With r2SCAN+rVV10, we obtain for a single Os adatom on one-layer MoSe2 an adatom–Se bond length (shortest) at the lowest-barrier diffusion transition state of 2.52 Å, a height above the topmost atom of the clean surface at the saddle point of the lowest-barrier hop of 1.84 Å, a Bader charge at the saddle point of the lowest-barrier hop of 0.14 e and an adatom spin moment magnitude (Hirshfeld) at the lowest-barrier hopping saddle point of 3.12 μB.
With r2SCAN+rVV10, we obtain for a single W adatom on monolayer 1T-HfSe2 an adatom–Se bond length (shortest) at the lowest-barrier diffusion transition state of 2.41 Å, a height above the topmost atom of the clean surface at the saddle point of the lowest-barrier hop of 0.58 Å, a Bader charge at the saddle point of the lowest-barrier hop of 0.60 e and an adatom spin moment magnitude (Hirshfeld) at the lowest-barrier hopping saddle point of 0.00 μB.
Calculations on a single Pt adatom on monolayer 1T-PtSe2 with r2SCAN+rVV10 yield an adatom–Se bond length (shortest) at the lowest-barrier diffusion transition state of 2.40 Å, a height above the topmost atom of the clean surface at the saddle point of the lowest-barrier hop of 1.52 Å, a Bader charge at the saddle point of the lowest-barrier hop of -0.08 e and an adatom spin moment magnitude (Hirshfeld) at the lowest-barrier hopping saddle point of 0.00 μB.